Calculated properties

ScC2O4Br3 (space group C2/m) was studied in r2SCAN+rVV10, where its average volume per atom equals 21.4 Å³ per atom.
Within r2SCAN, Li3AsO4 (space group Pmn21) is found to have an average volume per atom of 10.4 Å³ per atom.
Within r2SCAN, Bi2Mn2Cs (space group C2/m) is found to have an average volume per atom of 34.0 Å³ per atom.
Ir4AcB4 (space group P42/n) was studied in r2SCAN, where its average volume per atom equals 13.4 Å³ per atom.